## monoclinic ordered MoSe0.5Te1.5 in P2_1/m
vdW-DF-cx results
remark: doubtful: it includes the strain energy of another functional's geometry
formation energy: -0.30 eV/atom

## orthorhombic tantalum pentoxide in Cmmm
r2SCAN+rVV10 results
remark: doubtful: it includes the strain energy of another functional's geometry
formation energy: -3.12 eV/atom
measured: Ta2O5 (β): formation enthalpy -489 kcal/mol (powder, 298.15 K, combustion bomb calorimetry)

## rhombohedral In6GaNAs6 in R3m
PET-OMat-S (machine-learned potential) results
formation energy: -0.05 eV/atom

## tetragonal Mo4CoPtNi2 in P4/mmm
vdW-DF results
remark: doubtful: it includes the strain energy of another functional's geometry
formation energy: 0.00 eV/atom

## Hf2Mo3N5 in I4/mmm
MACE-MPA-0 (machine-learned potential) results
formation energy: -0.88 eV/atom

## BaSrZr2Te6 in P-6m2
SevenNet-0 (machine-learned potential) results
formation energy: -1.18 eV/atom

## rhombohedral BVGe2 in R3m
GGA-PBE results
remark: not the ground state
formation energy: 0.65 eV/atom

## orthorhombic NiIr2 in Immm
PET-OMat-S (machine-learned potential) results
formation energy: -0.02 eV/atom